First-principles data

quartz (SiO2) (space group P3221, #154), N-F pair (N_O–F_i), charge +1, spin 1/2, about C1 symmetry, nucleus: O with 2 Si at 1.58 to 1.64 Å, 2.68 Å from the atom with the most spin by PBEsol on HSE06 geometries → a_iso(¹⁷O) -1.43 MHz, axial component of the ¹⁷O hyperfine tensor, (A∥ − A_iso)/2 -5.71 MHz, ¹⁷O nuclear quadrupole coupling e²Qq/h -5.15 MHz, Voronoi spin population of the atom 0.032 electrons
monoclinic HfO2, As-on-O substitution (As_O), charge +2, spin 1/2, on the O site with 3 Hf at a mean 2.08 Å, about C1 symmetry, nucleus: O with 4 Hf at 2.13 to 2.28 Å, 2.79 Å from the atom with the most spin by HSE06 (remark: this charge is never the stable one) → a_iso(¹⁷O) -19.7 MHz, axial component of the ¹⁷O hyperfine tensor, (A∥ − A_iso)/2 -6.24 MHz, ¹⁷O nuclear quadrupole coupling e²Qq/h 0.67 MHz, η_Q 0.66, Voronoi spin population of the atom 0.046 electrons, l = 0 projected spin population in the atom's PAW sphere 0.002 electrons